clean, 2×1-reconstructed (001) face of silicon, band of the umbrella of CH3 bonded to Si (one mode per cell) at the reacting site after the step SiH3CH3(g) → SiH2CH3* + H* (at the two atoms of one dimer (bare Si and bare Si)), in-plane cell area of 2.4 nm² / r2SCAN+rVV10 (remark: not checked against measurements; this method's intensities are noisy on Si and Ge, and weak ones by twofold or more; the product may have lower forms) / infrared intensity (per cell, field normal to the surface) 0.0 km/mol
SiO$_2$ (amorphous, surface OH: 4.1 nm⁻²), band of the rock of CH3 bonded to Si (the highest in wavenumber of 3 such; 2 modes per cell) at the reacting site before the step O-H* + O-SiMe2(NMe2)* → (O)2SiMe2* + HNMe2 (earlier: SiMe2(NMe2)2 binds at O-H and loses NMe2 as HNMe2), in-plane cell area of 1.5 nm² / PBEsol (remark: not checked against measurements; one small patch, and a learned potential made the glass; rough, from few k-points) / infrared intensity (per cell, summed over both in-plane directions) 290 km/mol